Calculated properties

crystal, theory, result
AO-terminated BaZrO3 in contact with SrIrO3 at −2% strain, PBEsol slabs in finite fields, dead-layer equivalent oxide thickness 0.367 Å of SiO₂; EOT 1.22 Å
"Au on AO-ended BaZrO3 at +0% strain, with Ti in its skin", PBEsol, dead-layer equivalent oxide thickness -0.925 Å of SiO₂; EOT 0.841 Å; electron barrier height 2.14 eV